formula, space group, case, method, remark, result
LaTa3O6, P6322, -, r2SCAN, -, net magnetic moment μ 0.0 μB per atom
MgInGa2, "P4/mmm, tetragonal", (221) surface plane, r2SCAN, -, surface energy 0.5 J m⁻²
C22H3, "P-1, triclinic", carriers: holes, HSE06, -, HSE06 minimum direct VB1–VB2 splitting near the VBM 0.25 eV; in-plane hole effective mass anisotropy m*_max/m*_min (HSE06) 8.4; minimum effective mass of holes over directions in the layer plane at the HSE06 level 0.07 m_0
BeGe4Te5, "P3m1, trigonal", (01-13) surface plane, r2SCAN+rVV10, perhaps lowered by a distortion, surface energy 0.4 J m⁻²
ZnBeS2, I-42d, -, DD-r2SCANH with spin-orbit coupling, -, calculated VBM–CBM gap 4.7 eV
Li3PtGe2, "I4_1/amd, tetragonal", -, PBEsol, -, bulk modulus B0 76 GPa
Ta2VO6, P42/mnm, -, HSE06, -, calculated smallest direct gap 1.49 eV
Sr3LaO4, I4/mmm, (100) surface, r2SCAN, -, WF 3.0 eV